Relaxed structures from a DFT study of As substituting for Si at the coincidence interface of tetragonal MoSi2(110) with Ru(0001)

They can include metastable forms and reference structures, such as a clean host or a free molecule. Learned potentials proposed many of the starting structures, and made any amorphous part.

A periodic cell (AsMo42Ru76Si83), relaxed in r2SCAN with the first 40 atoms held:
202
Lattice="11.2827 3.9183 0 2.2264 11.755 0 -0.1415 0.4858 22.0889" pbc="T T T"
Ru 4.517 6.763 18.339
Ru 7.718 11.385 18.328
Ru 2.118 11.882 18.348
Ru 8.414 4.146 18.404
Ru 5.794 4.339 18.433
Ru 3.049 4.601 18.406
Ru 10.044 6.391 18.44
Ru 10.327 11.201 18.42
Ru 9.198 13.716 18.431
Ru 4.152 2.087 18.53
Ru 1.459 2.294 18.458
Ru 1.868 7.049 18.457
Ru 11.603 8.72 18.48
Ru 8.821 8.961 18.473
Ru 7.291 6.722 18.571
Ru 6.128 9.218 18.63
Ru 3.401 9.275 18.559
Ru 4.854 11.588 18.589
Ru 11.992 13.379 18.613
Si 0.218 2.161 20.59
Si 4.746 4.825 20.564
Si 9.343 4.796 20.554
Si 2.537 6.048 20.6
Si 4.74 10 20.601
Si 9.266 10.03 20.606
Si 9.257 12.56 20.561
Mo 2.497 3.477 20.746
Mo 4.809 7.426 20.72
Si 2.464 8.647 20.668
Si 7.117 8.63 20.689
Mo 2.495 11.251 20.725
Mo 6.958 11.342 20.727
Mo 11.532 11.267 20.733
Si 4.717 12.712 20.682
Si 4.84 2.19 20.785
Mo 7.038 3.479 20.784
Si 7.064 5.976 20.786
Mo 9.29 7.379 20.767
Si 11.446 14.008 20.783
Si 11.501 8.676 20.881
Si 3.796 6.258 0.835
Si 6.02 10.168 0.84
Si 3.751 11.459 0.846
Si 8.261 11.47 0.84
Si 1.524 2.33 0.868
Si 6.067 2.342 0.897
Si 3.782 3.635 0.858
Si 8.308 3.631 0.866
Mo 1.535 4.946 0.884
Mo 6.035 4.947 0.889
Mo 10.565 4.933 0.89
Si 8.31 6.248 0.883
Si 1.507 7.545 0.862
Si 10.522 7.539 0.917
Si 6.035 7.555 0.863
Mo 3.776 8.851 0.868
Mo 8.278 8.872 0.874
Si 10.546 10.169 0.858
Mo 6.005 12.783 0.876
Mo 10.533 12.758 0.879
Si 12.807 14.08 0.869
Si 0.389 1.665 3.127
Mo 2.658 2.981 3.139
Mo 7.177 2.98 3.141
Si 4.921 4.295 3.138
Si 9.443 4.291 3.131
Si 2.644 5.589 3.139
Si 7.152 5.587 3.13
Mo 4.904 6.9 3.138
Mo 9.42 6.9 3.146
Si 2.656 8.209 3.118
Si 7.169 8.216 3.123
Si 11.695 8.215 3.138
Si 4.886 9.502 3.118
Si 9.402 9.509 3.128
Mo 2.634 10.812 3.131
Mo 7.149 10.821 3.134
Mo 11.67 10.816 3.137
Si 4.902 12.131 3.125
Si 9.415 12.127 3.129
Si 7.131 13.425 3.131
Si 11.649 13.417 3.123
Si 3.736 11.454 5.342
Si 1.534 2.344 5.397
Si 6.062 2.341 5.397
Si 3.768 3.629 5.408
Si 8.294 3.631 5.397
Mo 1.522 4.941 5.395
Mo 6.038 4.941 5.394
Mo 10.562 4.938 5.398
Si 3.782 6.249 5.39
Si 8.304 6.248 5.401
Si 1.505 7.544 5.389
Si 6.015 7.539 5.39
Si 10.537 7.544 5.404
Mo 3.77 8.859 5.393
Mo 8.288 8.857 5.387
Si 6.04 10.166 5.389
Si 10.556 10.172 5.398
Si 8.264 11.464 5.395
Mo 6.012 12.779 5.397
Mo 10.531 12.777 5.388
Si 12.803 14.086 5.398
Mo 4.892 6.886 7.649
Si 7.189 8.219 7.617
Si 9.403 9.509 7.649
Mo 7.14 10.825 7.636
Mo 11.674 10.81 7.64
Si 11.644 13.415 7.631
Si 0.362 1.707 7.686
Mo 2.649 2.985 7.659
Mo 7.181 3.002 7.651
Si 4.919 4.296 7.67
Si 9.448 4.285 7.688
Si 2.632 5.584 7.695
Si 7.164 5.589 7.673
Mo 9.424 6.89 7.657
Si 2.639 8.204 7.671
Si 11.675 8.209 7.667
Si 4.908 9.452 7.659
Mo 2.639 10.805 7.654
As 4.898 12.133 7.695
Si 9.407 12.121 7.662
Si 7.178 13.462 7.658
Si 6.071 7.562 9.75
Mo 8.28 8.87 9.849
Si 10.508 10.268 9.84
Mo 10.528 12.762 9.834
Si 12.718 14.05 9.831
Mo 1.478 4.9 9.895
Mo 10.61 4.903 9.888
Mo 6.038 4.974 9.885
Si 10.447 7.618 9.934
Mo 3.789 8.841 9.87
Mo 6.02 12.835 9.888
Si 8.357 13.992 9.853
Si 1.541 2.334 10.046
Si 3.821 3.682 9.963
Si 8.3 6.213 10.026
Si 3.747 6.274 10.026
Si 3.745 11.327 10.036
Si 8.312 3.688 10.067
Si 1.54 7.496 10.066
Si 6.065 10.161 10.062
Si 8.225 11.442 10.073
Ru 5.567 2.865 12.015
Ru 11.43 7.036 11.994
Ru 2.878 3.048 12.062
Ru 10.265 9.525 12.055
Ru 2.126 10.244 12.084
Ru 3.635 12.502 12.073
Ru 7.227 5.046 12.207
Ru 4.411 5.281 12.166
Ru 8.73 7.29 12.153
Ru 5.952 7.527 12.151
Ru 3.227 7.725 12.218
Ru 7.518 9.851 12.187
Ru 4.818 10.028 12.176
Ru 11.765 11.904 12.188
Ru 9.142 12.103 12.217
Ru 10.587 14.287 12.191
Ru 9.836 4.861 12.289
Ru 1.755 5.563 12.281
Ru 6.383 12.201 12.268
Ru 4.203 2.1 14.245
Ru 7.298 6.667 14.249
Ru 11.573 8.694 14.237
Ru 10.388 11.124 14.237
Ru 2.179 11.802 14.245
Ru 1.483 2.321 14.26
Ru 8.456 4.146 14.343
Ru 5.777 4.369 14.278
Ru 3.003 4.556 14.266
Ru 10.05 6.471 14.259
Ru 4.565 6.847 14.251
Ru 1.822 7.089 14.343
Ru 8.835 8.908 14.273
Ru 6.092 9.118 14.254
Ru 3.374 9.333 14.28
Ru 7.655 11.376 14.331
Ru 4.9 11.601 14.277
Ru 11.957 13.46 14.255
Ru 9.142 13.704 14.251
Ru 2.899 2.994 16.348
Ru 9.9 4.872 16.293
Ru 4.452 5.237 16.279
Ru 11.78 11.877 16.347
Ru 9.103 12.101 16.279
Ru 5.6 2.784 16.369
Ru 7.169 5.123 16.386
Ru 1.709 5.481 16.376
Ru 11.466 7.128 16.377
Ru 8.723 7.338 16.355
Ru 5.985 7.552 16.388
Ru 3.27 7.772 16.357
Ru 10.259 9.58 16.378
Ru 7.507 9.775 16.364
Ru 4.791 10.011 16.372
Ru 2.071 10.226 16.379
Ru 6.317 12.281 16.381
Ru 3.604 12.482 16.352
Ru 10.642 14.299 16.373

A periodic cell (AsMo42Ru76Si83), relaxed in r2SCAN with the first 40 atoms held:
202
Lattice="11.2827 3.9183 0 2.2264 11.755 0 -0.1415 0.4858 22.0889" pbc="T T T"
Ru 4.517 6.763 18.339
Ru 7.718 11.385 18.328
Ru 2.118 11.882 18.348
Ru 8.414 4.146 18.404
Ru 5.794 4.339 18.433
Ru 3.049 4.601 18.406
Ru 10.044 6.391 18.44
Ru 10.327 11.201 18.42
Ru 9.198 13.716 18.431
Ru 4.152 2.087 18.53
Ru 1.459 2.294 18.458
Ru 1.868 7.049 18.457
Ru 11.603 8.72 18.48
Ru 8.821 8.961 18.473
Ru 7.291 6.722 18.571
Ru 6.128 9.218 18.63
Ru 3.401 9.275 18.559
Ru 4.854 11.588 18.589
Ru 11.992 13.379 18.613
Si 0.218 2.161 20.59
Si 4.746 4.825 20.564
Si 9.343 4.796 20.554
Si 2.537 6.048 20.6
Si 4.74 10 20.601
Si 9.266 10.03 20.606
Si 9.257 12.56 20.561
Mo 2.497 3.477 20.746
Mo 4.809 7.426 20.72
Si 2.464 8.647 20.668
Si 7.117 8.63 20.689
Mo 2.495 11.251 20.725
Mo 6.958 11.342 20.727
Mo 11.532 11.267 20.733
Si 4.717 12.712 20.682
Si 4.84 2.19 20.785
Mo 7.038 3.479 20.784
Si 7.064 5.976 20.786
Mo 9.29 7.379 20.767
Si 11.446 14.008 20.783
Si 11.501 8.676 20.881
Si 3.797 6.257 0.835
Si 6.021 10.167 0.841
Si 3.753 11.458 0.847
Si 8.262 11.468 0.841
Si 1.526 2.327 0.869
Si 6.067 2.339 0.897
Si 3.782 3.632 0.858
Si 8.309 3.629 0.865
Mo 1.537 4.945 0.883
Mo 6.036 4.945 0.889
Mo 10.567 4.932 0.89
Si 8.312 6.246 0.881
Si 1.509 7.544 0.862
Si 10.526 7.538 0.912
Si 6.036 7.554 0.862
Mo 3.778 8.85 0.87
Mo 8.28 8.871 0.873
Si 10.548 10.168 0.858
Mo 6.006 12.781 0.876
Mo 10.535 12.757 0.881
Si 12.811 14.079 0.874
Si 0.395 1.661 3.127
Mo 2.658 2.979 3.138
Mo 7.177 2.978 3.141
Si 4.92 4.289 3.132
Si 9.449 4.287 3.128
Si 2.646 5.586 3.138
Si 7.152 5.582 3.122
Mo 4.908 6.894 3.136
Mo 9.426 6.9 3.138
Si 2.661 8.207 3.121
Si 7.171 8.215 3.119
Si 11.698 8.211 3.137
Si 4.888 9.502 3.122
Si 9.406 9.508 3.127
Mo 2.64 10.811 3.138
Mo 7.153 10.816 3.135
Mo 11.673 10.812 3.137
Si 4.901 12.126 3.132
Si 9.417 12.124 3.13
Si 7.131 13.42 3.134
Si 11.653 13.413 3.123
Si 8.328 6.253 5.342
Si 1.543 2.329 5.405
Si 6.062 2.333 5.403
Si 3.768 3.622 5.401
Si 8.303 3.614 5.384
Mo 1.526 4.936 5.393
Mo 6.044 4.939 5.395
Mo 10.56 4.932 5.396
Si 3.785 6.248 5.389
Si 1.509 7.54 5.391
Si 6.012 7.549 5.383
Si 10.547 7.538 5.409
Mo 8.291 8.849 5.388
Mo 3.774 8.852 5.394
Si 6.038 10.175 5.397
Si 10.56 10.166 5.397
Si 3.759 11.46 5.396
Si 8.267 11.462 5.395
Mo 6.019 12.777 5.393
Mo 10.535 12.772 5.389
Si 12.813 14.08 5.392
Mo 7.179 2.993 7.644
Mo 9.441 6.883 7.648
Si 7.18 8.269 7.621
Si 9.409 9.502 7.648
Mo 7.148 10.825 7.64
Mo 11.677 10.805 7.64
Si 11.646 13.403 7.632
Si 0.409 1.669 7.687
Mo 2.647 2.978 7.661
Si 9.497 4.245 7.682
Si 4.868 4.258 7.672
Si 2.628 5.58 7.694
As 7.17 5.578 7.667
Mo 4.899 6.885 7.653
Si 2.645 8.2 7.673
Si 11.677 8.195 7.666
Si 4.904 9.505 7.664
Mo 2.658 10.801 7.655
Si 4.905 12.129 7.685
Si 9.405 12.115 7.664
Si 7.13 13.422 7.657
Si 6.07 7.567 9.765
Si 10.513 10.26 9.841
Mo 10.533 12.758 9.833
Si 8.358 13.977 9.843
Si 12.733 14.046 9.838
Mo 1.482 4.895 9.895
Mo 10.608 4.896 9.883
Mo 6.047 4.964 9.873
Si 10.459 7.609 9.915
Mo 3.79 8.842 9.875
Mo 8.287 8.854 9.85
Si 3.8 11.365 9.947
Mo 6.022 12.826 9.894
Si 1.547 2.322 10.026
Si 3.825 3.675 9.97
Si 3.749 6.275 10.027
Si 6.071 10.163 10.046
Si 8.321 3.675 10.077
Si 8.323 6.205 10.112
Si 1.543 7.493 10.068
Si 8.229 11.435 10.068
Ru 5.562 2.871 11.998
Ru 11.426 7.033 11.981
Ru 3.635 12.494 12.034
Ru 2.872 3.05 12.066
Ru 10.259 9.528 12.06
Ru 2.117 10.242 12.097
Ru 7.216 5.048 12.212
Ru 4.408 5.283 12.159
Ru 8.731 7.309 12.186
Ru 5.949 7.534 12.159
Ru 3.225 7.728 12.221
Ru 7.515 9.853 12.185
Ru 4.812 10.034 12.167
Ru 11.764 11.906 12.189
Ru 9.139 12.103 12.215
Ru 10.584 14.285 12.195
Ru 9.833 4.869 12.286
Ru 1.749 5.564 12.281
Ru 6.38 12.201 12.274
Ru 4.201 2.104 14.243
Ru 11.57 8.694 14.237
Ru 10.386 11.127 14.238
Ru 2.179 11.806 14.243
Ru 1.48 2.317 14.253
Ru 8.453 4.147 14.342
Ru 5.773 4.368 14.282
Ru 3.001 4.557 14.264
Ru 10.053 6.47 14.263
Ru 7.293 6.667 14.256
Ru 4.562 6.846 14.253
Ru 1.82 7.09 14.344
Ru 8.832 8.916 14.283
Ru 6.088 9.123 14.252
Ru 3.374 9.336 14.277
Ru 7.654 11.377 14.331
Ru 4.894 11.603 14.273
Ru 11.956 13.463 14.255
Ru 9.138 13.704 14.251
Ru 2.896 2.994 16.346
Ru 9.899 4.872 16.293
Ru 4.45 5.237 16.28
Ru 11.779 11.878 16.347
Ru 9.102 12.102 16.28
Ru 3.602 12.483 16.35
Ru 5.598 2.784 16.369
Ru 7.168 5.123 16.388
Ru 1.708 5.481 16.376
Ru 11.468 7.128 16.376
Ru 8.724 7.339 16.356
Ru 5.982 7.554 16.389
Ru 3.269 7.774 16.357
Ru 10.26 9.582 16.379
Ru 7.503 9.777 16.366
Ru 4.79 10.014 16.371
Ru 2.071 10.227 16.378
Ru 6.315 12.282 16.38
Ru 10.641 14.299 16.373

A slab (AsMo42Ru76Si83), relaxed in r2SCAN with the first 40 atoms held:
202
Lattice="11.2827 3.9183 0 2.2264 11.755 0 0 0 32.8" pbc="T T F"
Ru 11.174 4.045 12.641
Ru 4.517 6.763 12.632
Ru 7.718 11.385 12.621
Ru 8.414 4.146 12.697
Ru 5.794 4.339 12.726
Ru 3.049 4.601 12.699
Ru 10.044 6.391 12.733
Ru 10.327 11.201 12.713
Ru 9.198 13.716 12.724
Ru 4.152 2.087 12.823
Ru 1.459 2.294 12.751
Ru 1.868 7.049 12.75
Ru 11.603 8.72 12.773
Ru 8.821 8.961 12.766
Ru 7.291 6.722 12.864
Ru 6.128 9.218 12.923
Ru 3.401 9.275 12.852
Ru 4.854 11.588 12.882
Ru 11.992 13.379 12.906
Si 9.343 4.796 14.847
Si 4.746 4.825 14.857
Si 2.537 6.048 14.893
Si 11.501 6.079 14.883
Si 4.74 10 14.894
Si 9.266 10.03 14.899
Si 9.257 12.56 14.854
Si 2.491 0.957 14.975
Mo 2.497 3.477 15.039
Mo 4.809 7.426 15.013
Si 2.464 8.647 14.961
Si 7.117 8.63 14.982
Mo 2.495 11.251 15.018
Mo 6.958 11.342 15.02
Mo 11.532 11.267 15.026
Si 4.84 2.19 15.078
Mo 7.038 3.479 15.077
Si 7.064 5.976 15.079
Mo 9.29 7.379 15.06
Si 11.446 14.008 15.076
Si 11.501 8.676 15.174
Ru 1.372 0.729 6.511
Ru 5.635 2.796 6.507
Ru 2.915 2.999 6.505
Ru 9.909 4.867 6.519
Ru 7.189 5.071 6.51
Ru 4.447 5.258 6.515
Ru 1.715 5.476 6.505
Ru 11.455 7.127 6.506
Ru 8.716 7.33 6.509
Ru 5.991 7.541 6.511
Ru 3.256 7.749 6.511
Ru 10.263 9.6 6.507
Ru 7.521 9.809 6.51
Ru 4.792 10.016 6.5
Ru 2.057 10.22 6.51
Ru 11.8 11.877 6.505
Ru 9.079 12.08 6.518
Ru 6.333 12.277 6.51
Ru 10.61 14.334 6.508
Ru 4.211 2.101 8.541
Ru 1.479 2.312 8.54
Ru 11.229 3.955 8.535
Ru 8.477 4.163 8.547
Ru 5.771 4.367 8.541
Ru 3.005 4.572 8.527
Ru 10.03 6.458 8.531
Ru 7.293 6.657 8.547
Ru 4.568 6.859 8.534
Ru 1.827 7.06 8.541
Ru 11.568 8.707 8.527
Ru 8.835 8.914 8.539
Ru 6.091 9.121 8.54
Ru 3.371 9.335 8.532
Ru 10.39 11.171 8.528
Ru 7.628 11.384 8.539
Ru 4.909 11.585 8.538
Ru 11.926 13.449 8.547
Ru 9.183 13.671 8.54
Ru 1.383 0.716 10.646
Ru 2.902 2.999 10.631
Ru 9.895 4.87 10.58
Ru 4.45 5.242 10.569
Ru 8.72 7.341 10.646
Ru 3.259 7.77 10.64
Ru 7.504 9.788 10.649
Ru 11.8 11.87 10.638
Ru 9.089 12.091 10.574
Ru 5.611 2.781 10.663
Ru 7.18 5.116 10.667
Ru 1.713 5.489 10.664
Ru 11.46 7.13 10.671
Ru 5.987 7.553 10.669
Ru 10.257 9.593 10.675
Ru 4.79 10.015 10.657
Ru 2.063 10.216 10.676
Ru 6.318 12.282 10.669
Ru 10.644 14.311 10.664
Si 3.641 4.12 17.243
Si 8.166 4.117 17.249
Si 3.655 6.745 17.222
Si 5.894 8.041 17.25
Si 5.879 10.653 17.227
Si 10.404 10.655 17.243
Si 3.61 11.945 17.23
Si 12.649 11.95 17.247
Si 8.12 11.956 17.226
Mo 3.637 1.514 17.257
Si 1.382 2.815 17.252
Si 5.925 2.827 17.28
Mo 1.395 5.432 17.266
Mo 5.893 5.434 17.272
Mo 10.423 5.418 17.273
Si 8.167 6.734 17.267
Si 10.38 8.025 17.3
Mo 3.636 9.337 17.252
Mo 8.137 9.358 17.257
Mo 10.392 13.244 17.262
Si 12.667 14.566 17.258
Si 4.762 2.155 19.516
Mo 2.516 3.47 19.52
Mo 7.034 3.468 19.524
Si 4.78 4.782 19.523
Si 9.299 4.777 19.515
Si 2.507 6.079 19.53
Si 7.012 6.074 19.52
Si 11.532 6.069 19.511
Mo 4.764 7.386 19.529
Mo 9.276 7.388 19.528
Si 2.516 8.695 19.509
Si 7.024 8.702 19.517
Si 11.552 8.701 19.52
Si 4.747 9.99 19.511
Si 9.259 9.995 19.519
Mo 2.496 11.299 19.52
Mo 7.008 11.306 19.517
Mo 11.53 11.301 19.52
Si 4.755 12.613 19.516
Si 9.273 12.612 19.517
Si 11.51 13.904 19.509
Mo 3.647 1.509 21.773
Si 1.393 2.819 21.774
Si 5.912 2.818 21.779
Si 3.637 4.118 21.78
Si 8.154 4.115 21.781
Mo 1.382 5.429 21.778
Mo 5.897 5.43 21.786
Mo 10.413 5.428 21.771
Si 3.65 6.742 21.807
Si 8.155 6.736 21.792
Si 5.878 8.033 21.797
Si 10.4 8.035 21.781
Mo 3.632 9.341 21.782
Mo 8.141 9.343 21.785
Si 5.888 10.654 21.784
Si 10.405 10.654 21.778
Si 3.613 11.951 21.779
Si 8.128 11.953 21.775
Si 12.651 11.955 21.776
Mo 10.393 13.261 21.77
Si 12.656 14.572 21.776
Mo 2.51 3.473 24.01
Mo 7.036 3.457 24.014
Mo 9.285 7.381 24.021
Mo 2.488 11.308 24.01
Mo 7.009 11.313 24.02
Mo 11.526 11.304 24.008
Si 4.759 2.155 24.053
Si 4.791 4.78 24.071
Si 9.301 4.779 24.061
Si 2.482 6.069 24.059
Si 7.011 6.07 24.086
Si 11.528 6.07 24.053
Mo 4.767 7.388 24.084
Si 2.513 8.708 24.067
Si 7.032 8.702 24.086
Si 11.545 8.7 24.053
Si 4.741 9.99 24.082
Si 9.253 9.989 24.057
Si 4.76 12.622 24.058
Si 9.278 12.616 24.054
Si 11.503 13.903 24.054
Mo 3.641 1.538 26.208
Mo 1.349 5.422 26.217
Mo 5.913 5.381 26.227
Mo 10.433 5.411 26.208
Mo 3.595 9.373 26.221
Mo 8.147 9.35 26.22
Mo 10.387 13.248 26.21
Si 1.408 2.826 26.272
Si 5.924 2.825 26.281
Si 3.609 4.101 26.284
Si 8.131 4.087 26.288
Si 3.573 6.704 26.292
Si 8.235 6.724 26.305
Si 10.384 8.018 26.298
Si 10.393 10.647 26.268
Si 5.917 10.727 26.304
Si 3.592 11.936 26.283
Si 8.112 11.953 26.292
Si 12.606 11.954 26.277
Si 12.666 14.584 26.282
As 5.779 7.976 26.74

A slab (AsMo42Ru76Si83), relaxed in r2SCAN with the first 40 atoms held:
202
Lattice="11.2827 3.9183 0 2.2264 11.755 0 0 0 32.8" pbc="T T F"
Ru 11.174 4.045 12.641
Ru 4.517 6.763 12.632
Ru 7.718 11.385 12.621
Ru 8.414 4.146 12.697
Ru 5.794 4.339 12.726
Ru 3.049 4.601 12.699
Ru 10.044 6.391 12.733
Ru 10.327 11.201 12.713
Ru 9.198 13.716 12.724
Ru 4.152 2.087 12.823
Ru 1.459 2.294 12.751
Ru 1.868 7.049 12.75
Ru 11.603 8.72 12.773
Ru 8.821 8.961 12.766
Ru 7.291 6.722 12.864
Ru 6.128 9.218 12.923
Ru 3.401 9.275 12.852
Ru 4.854 11.588 12.882
Ru 11.992 13.379 12.906
Si 9.343 4.796 14.847
Si 4.746 4.825 14.857
Si 2.537 6.048 14.893
Si 11.501 6.079 14.883
Si 4.74 10 14.894
Si 9.266 10.03 14.899
Si 9.257 12.56 14.854
Si 2.491 0.957 14.975
Mo 2.497 3.477 15.039
Mo 4.809 7.426 15.013
Si 2.464 8.647 14.961
Si 7.117 8.63 14.982
Mo 2.495 11.251 15.018
Mo 6.958 11.342 15.02
Mo 11.532 11.267 15.026
Si 4.84 2.19 15.078
Mo 7.038 3.479 15.077
Si 7.064 5.976 15.079
Mo 9.29 7.379 15.06
Si 11.446 14.008 15.076
Si 11.501 8.676 15.174
As 7.405 8.241 4.584
Ru 1.372 0.726 6.512
Ru 5.641 2.797 6.509
Ru 2.916 3 6.5
Ru 9.912 4.865 6.522
Ru 7.187 5.036 6.509
Ru 4.447 5.256 6.518
Ru 1.712 5.482 6.506
Ru 11.455 7.132 6.507
Ru 8.702 7.342 6.462
Ru 6.006 7.551 6.472
Ru 3.253 7.75 6.513
Ru 10.299 9.615 6.501
Ru 7.522 9.789 6.468
Ru 4.763 10.039 6.494
Ru 2.058 10.228 6.507
Ru 11.806 11.872 6.503
Ru 9.077 12.082 6.522
Ru 6.327 12.28 6.514
Ru 10.602 14.333 6.506
Ru 4.204 2.104 8.54
Ru 1.485 2.317 8.539
Ru 11.225 3.954 8.536
Ru 8.481 4.159 8.543
Ru 5.768 4.369 8.538
Ru 3.006 4.568 8.526
Ru 7.295 6.654 8.546
Ru 1.827 7.065 8.542
Ru 11.569 8.703 8.523
Ru 8.84 8.915 8.537
Ru 6.088 9.123 8.541
Ru 3.365 9.335 8.527
Ru 10.39 11.177 8.525
Ru 4.912 11.589 8.533
Ru 11.925 13.45 8.546
Ru 9.188 13.669 8.542
Ru 10.041 6.452 8.55
Ru 4.553 6.853 8.553
Ru 7.63 11.402 8.56
Ru 1.383 0.716 10.645
Ru 2.901 3 10.635
Ru 9.891 4.871 10.582
Ru 4.452 5.239 10.572
Ru 8.723 7.34 10.632
Ru 3.262 7.776 10.642
Ru 7.507 9.791 10.635
Ru 11.798 11.869 10.639
Ru 9.092 12.091 10.578
Ru 5.611 2.783 10.661
Ru 7.181 5.115 10.666
Ru 1.712 5.49 10.663
Ru 11.459 7.134 10.674
Ru 5.985 7.549 10.654
Ru 10.259 9.595 10.675
Ru 4.788 10.015 10.659
Ru 2.067 10.215 10.677
Ru 6.315 12.28 10.672
Ru 10.644 14.314 10.665
Si 3.64 4.12 17.244
Si 3.653 6.744 17.221
Si 5.894 8.041 17.25
Mo 3.635 9.337 17.249
Si 5.878 10.653 17.227
Si 10.403 10.654 17.245
Si 3.609 11.945 17.232
Si 12.649 11.949 17.249
Si 8.12 11.955 17.228
Mo 3.637 1.513 17.256
Si 1.381 2.815 17.253
Si 5.925 2.826 17.282
Si 8.166 4.116 17.25
Mo 1.393 5.432 17.264
Mo 5.892 5.433 17.268
Mo 10.422 5.419 17.27
Si 8.166 6.734 17.268
Si 10.38 8.026 17.302
Mo 8.137 9.358 17.255
Mo 10.392 13.243 17.261
Si 12.666 14.566 17.26
Si 4.763 2.154 19.518
Mo 2.515 3.468 19.518
Mo 7.035 3.464 19.52
Si 4.78 4.782 19.525
Si 9.299 4.776 19.517
Si 2.506 6.078 19.53
Si 7.012 6.073 19.52
Si 11.531 6.068 19.512
Mo 4.763 7.385 19.517
Mo 9.276 7.388 19.526
Si 2.515 8.695 19.512
Si 7.024 8.701 19.513
Si 11.55 8.7 19.522
Si 4.746 9.989 19.511
Si 9.257 9.994 19.522
Mo 2.494 11.3 19.517
Mo 7.008 11.305 19.516
Mo 11.527 11.301 19.521
Si 4.756 12.612 19.518
Si 9.273 12.611 19.52
Si 11.509 13.903 19.512
Mo 3.647 1.51 21.773
Si 1.392 2.818 21.777
Si 5.914 2.817 21.781
Si 3.635 4.119 21.779
Si 8.153 4.116 21.784
Mo 1.374 5.425 21.771
Mo 5.905 5.417 21.774
Mo 10.415 5.423 21.77
Si 3.646 6.739 21.805
Si 8.152 6.733 21.794
Si 5.879 8.032 21.777
Si 10.397 8.033 21.782
Mo 8.137 9.34 21.784
Mo 3.625 9.351 21.772
Si 5.886 10.652 21.788
Si 10.403 10.652 21.786
Si 3.616 11.946 21.781
Si 8.128 11.951 21.781
Si 12.647 11.951 21.781
Mo 10.392 13.26 21.776
Si 12.656 14.569 21.778
Mo 2.511 3.471 24.015
Mo 7.038 3.467 24.023
Mo 4.728 7.366 23.979
Mo 9.291 7.369 24.018
Mo 2.502 11.296 24.017
Mo 7.008 11.325 24.02
Mo 11.511 11.299 24.025
Si 4.766 2.166 24.055
Si 4.79 4.793 24.068
Si 9.306 4.772 24.057
Si 2.484 6.072 24.061
Si 6.996 6.101 24.096
Si 11.532 6.065 24.05
Si 2.525 8.696 24.067
Si 7.007 8.686 24.093
Si 11.535 8.696 24.055
Si 4.764 9.96 24.091
Si 9.232 9.976 24.072
Si 4.764 12.622 24.058
Si 9.276 12.619 24.069
Si 11.51 13.899 24.064
Mo 3.657 1.558 26.209
Mo 1.345 5.43 26.206
Mo 10.447 5.384 26.206
Mo 5.92 5.463 26.242
Mo 3.676 9.34 26.237
Mo 8.097 9.316 26.227
Mo 10.396 13.256 26.223
Si 1.409 2.837 26.272
Si 5.929 2.903 26.282
Si 8.163 4.105 26.28
Si 3.598 4.151 26.278
Si 3.651 6.747 26.263
Si 8.22 6.706 26.32
Si 10.367 7.99 26.295
Si 10.359 10.625 26.274
Si 5.905 10.724 26.326
Si 3.636 11.948 26.273
Si 12.637 11.928 26.277
Si 8.096 11.95 26.291
Si 12.739 14.536 26.277
